## α-cristobalite SiO2(101) surface with 4.9 single silanol groups/nm², reaction O-SiMe2Cl* + NH3 → O-SiMe2(NH2)* + HCl (co-reactant's ligand exchange; following O-H* + SiMe2Cl2 → O-SiMe2Cl* + HCl; the grafted Si is bonded to one O of the surface), 1.63 nm² supercell
r2SCAN+rVV10 results
remark: not checked against measurements
adsorption energy E_ads of the reactant (negative = exothermic): -0.69 eV
overall reaction energy ΔE (isolated reactants → isolated products): 0.34 eV
net energy change from isolated reactants to isolated products at the most favorable site examined: 0.26 eV
reaction energy from isolated reactants to adsorbed products (before desorption): -0.19 eV
desorption energy of the gaseous byproduct: 0.53 eV